Calculated properties

Task: estimate the r²SCAN result for C₆O₂Zr₇ (P-3m1).
Answer: volume 13.4 Å^3/atom

Task: estimate the r²SCAN+rVV10 result for Ge (Cmmm).
Answer: ρ 5.28 g/cc, atomization energy per atom 3.98 eV atom⁻¹ and DOS(EF) 0.081 per eV per atom
Experimentally, Ge (Fd-3m) has a cohesive energy of 3.85 eV per atom (experimental). Experimentally, Ge (diamond cubic, Fd-3m) has a density of 5.36 g/cm³.

Task: estimate the r²SCAN result for Al₁₇Co₆Fe₂Ge₃ (Amm2).
Answer: magnetic moment per atom 0.00 μB per atom

Task: estimate the PBEsol result for GeTaW₂ (P4/nmm).
Answer: volume 15.9 Å^3/atom

Q: What does r²SCAN give for the (10-12) surface of YRu2 (P63/mmc)?
A: The WF is 3.39 eV.

Task: estimate the r²SCAN+rVV10 result for GeSi5C6 (P31m).
Answer: computed energy gap 2.66 eV

Task: estimate the r²SCAN+D4 result for GaPt₂Se₆ (C2/m).
Answer: volume 20.8 Å^3/atom

Q: What does r²SCAN+rVV10 give for AlCl₇S (Pc)?
A: The ρ is 2.09 g/cc, the ΔE vs. competing phases is -35 meV/atom and the atomization energy per atom is 2.81 eV atom⁻¹.